crystal  symmetry  case  functional  result
Sn2K2CS  P3m1  [1-100]–[0001] shear strain: +4.5%  PET-MAD-S 1.6 (machine-learned potential)  strain-induced change in total energy 1.633 meV/atom; τ_shear 0.346 GPa
ordered Hf0.5Zr0.5Se2  C2/m  +1.5% equibiaxial strain in (100), other strain components zero  rev-vdW-DF2  strain-induced change in total energy 4.851 meV/atom; average in-plane stress (tensile positive) 1.972 GPa
InAlTi6C2  Pmma  -1.5% (100) biaxial strain  PET-OMat-S (machine-learned potential)  strain-induced change in total energy 6.382 meV/atom; average in-plane stress (tensile positive) -4.631 GPa
ordered Mg0.5Zn0.5O  P3m1  +2.4% (0001) biaxial strain  PBE  strain-induced change in total energy 7.967 meV/atom; average in-plane stress (tensile positive) 4.230 GPa